With r2SCAN+rVV10, we obtain for ZnCu2Pt(221) (No. 123) a WF of 4.82 eV.